Computed values

[r²SCAN+D3(BJ)] monoclinic Ti2Te5Se (Pm): density of electronic states g(E) within roughly 0.4 eV on either side of the Fermi level = 0.305 states/eV per atom, TiSe3–TiTe3 mixing energy (P21/m endmembers as reference) = 2.911 meV atom⁻¹
[HSEsol] tetragonal SrMgPd2Ga (I-4m2), point defect Zn_Ga, substituted fraction x = 1/5: density of electronic states g(E) within roughly 0.4 eV on either side of the Fermi level = 0.372 states/eV per atom
[SOGGA] trigonal Ca3PdGa3Ge2 (P31m), point defect Al_Ge, substituted fraction x = 1/6: density of electronic states g(E) within roughly 0.4 eV on either side of the Fermi level = 0.380 states/eV per atom
[r2SCAN] Y4Si3 (I-43d), neutral Y vacancy, 28-atom cell: density of electronic states g(E) within roughly 0.4 eV on either side of the Fermi level = 0.471 states/eV per atom
[r2SCAN] tetragonal Ta7Mo (P4/mmm): density of electronic states g(E) within roughly 0.4 eV on either side of the Fermi level = 1.154 states/eV per atom
[MS-B86bl] monoclinic Pd3Au2Al (C2/m): density of electronic states g(E) within roughly 0.4 eV on either side of the Fermi level = 0.303 states/eV per atom
[PBEsol] hexagonal Ca2MgZn3 (P63/mmc), neutral point defect v_Ca, 36 atoms per supercell: density of electronic states g(E) within roughly 0.4 eV on either side of the Fermi level = 0.552 states/eV per atom
[HSE06] trigonal TaNbCN (P3m1), neutral point defect v_Ta (next to 3 C and 3 N), 48 atoms per supercell: density of electronic states g(E) within roughly 0.4 eV on either side of the Fermi level = 0.294 states/eV per atom
[PBEsol] trigonal NiAgCu2In2 (P3m1): density of electronic states g(E) within roughly 0.4 eV on either side of the Fermi level = 0.348 states/eV per atom
[HSE12s] orthorhombic LaOs2B2 (Fddd), point defect Ga_B, substituted fraction x = 1/12: density of electronic states g(E) within roughly 0.4 eV on either side of the Fermi level = 0.323 states/eV per atom
[LDA] trigonal Zr3S2Te4 (P3m1), point defect Se_S (site 1 of 2), 12.5% Se doping (remark: doubtful): density of electronic states g(E) within roughly 0.4 eV on either side of the Fermi level = 0.307 states/eV per atom
[BEEF-vdW] orthorhombic TiCoAl (Cmcm): density of electronic states g(E) within roughly 0.4 eV on either side of the Fermi level = 0.826 states/eV per atom